First-principles data

formula, space group, case, theory, ionisation energy [eV]
Cd2STe, P3m1, "(11-20) surface, 6.5 Å film", GGA-PBEsol, 5.65
MgSnI6, -, sheet, DFT-LDA, 6.61